Simulation summary

compound  space group  system  theory  result
GaCuRhCa2  Imm2  under 1.5 GPa pressure  DFT-r2SCAN  DOS within ~0.2 eV of E_F 0.474 states/eV per atom
AlCuPt2  P4/mmm  -  DFT-r2SCAN  DOS within ~0.2 eV of E_F 0.182 states/eV per atom; mean carrier speed at the Fermi energy 6.454 10⁵ m/s
Fe3W  Pm-3m  -  r²SCAN+SOC  DOS within ~0.2 eV of E_F 0.556 states/eV per atom; largest on-site spin moment 1.683 μB; maximum absolute m_orb over all atomic sites 0.051 μB
Pt5Ti  Cmmm  -  DFT-PBEsol  DOS within ~0.2 eV of E_F 0.812 states/eV per atom; Voigt–Reuss–Hill shear modulus 104.8 GPa; VRH-averaged elastic modulus E 278.3 GPa; isotropic Poisson ratio (VRH) 0.328; longitudinal wave velocity of the polycrystalline aggregate 4.639 km s⁻¹; transverse sound velocity v_t of the polycrystalline aggregate 2.347 km s⁻¹